Crystal	Symmetry	Case	Method	Remark	Result	expt.
InGaAsSb	P3m1	Si substituting for As, 1 in 9	DFT (PBE)	-	density of states within about 0.4 eV of the Fermi level 0.111 states/eV per atom	-
ordered Ge2Sn0.5Si0.5N4	P1	neutral N vacancy (site 2 of 8), 28-atom cell, from the pure elements	RPBE	doubtful: it includes the strain energy of another functional's geometry	formation energy 1.7 eV	-
Ru2NiCu	R-3m	(11-20) surface, 6.5 Å film	PET-OMat-S (machine-learned potential)	-	surface energy 2.3 J/m²	-
ordered Cd0.75Zn0.25Te0.25Se0.75	Amm2	-	Stillinger-Weber (force field)	-	bulk modulus 55 GPa	-
orthorhombic Mo2C	-	(010) face, 12.0 Å film	DFT-LDA	-	work function 4.5 eV	Mo2C (phase not stated): work function = 4.74 eV
ordered PbCdSe0.5S1.5	I4/mmm	-	MACE-MPA-0 (machine-learned potential)	doubtful: the cell and its end members may not have kept one structure	energy of mixing from PbCdS2 and PbCdSe2 in the P4/mmm structure -7.741 meV/atom	-
ordered PdSn0.5Ge0.5	Pmn21	-	DFT (PBE)	doubtful: it includes the strain energy of another functional's geometry	formation energy -0.4 eV per atom	-
NbO2	C2/m	(001) face, 18.9 Å film	r2SCAN meta-GGA	-	calculated band gap 0.0 eV	bulk NbO2 (I41/a): band gap = 0.88 eV
Hf2ZrTiN4Br4	Fmm2	sheet, 1 layer	SCAN	-	hole mass (harmonic mean over directions) 0.394 m_e	-
ordered Ga0.4Al0.6Sb	Imm2	(100) face, 8.7 Å film	SCAN	doubtful: it includes the strain energy of another functional's geometry	surface energy 0.6 J/m²	-
Mo	Im-3m	(110) face, 4.4 Å film	MEAM (force field)	-	surface energy 2.8 J/m²	Mo (Im-3m): mean surface energy = 1.96 J/m² (solid at melting point)
L-SbOF	-	-	PBE0@PBE	-	calculated widest gap near the Fermi level 4.861 eV; calculated gap between filled and empty levels 4.861 eV	-
Ga4TeSeS2	P3m1	neutral S vacancy (site 1 of 2), 32-atom cell, from the pure elements	PBE+D4	-	formation energy 3.4 eV	-
In2AlAs2Sb	P3m1	-	DFT (PBEsol)	-	lattice constant a 4.307 Å; lattice constant c 10.63 Å	-
FeAs2	Pnnm	(100) surface, 7.9 Å film	DFT-LDA	-	calculated band gap 0.0 eV	bulk FeAs2 (marcasite/loellingite type, Pnnm): band gap = 0.2 eV (300 to 550 K, thermal gap, from slope Eg/2kT, resistivity vs temperature)
rock-salt HfC	Fm-3m	(001) surface, 4.6 Å film	DFT (PBE)	doubtful: it includes the strain energy of another functional's geometry	surface energy 1.9 J/m²	HfC (phase not stated): mean surface energy = 2.13 J/m² (1723 K, multiphase equilibrium)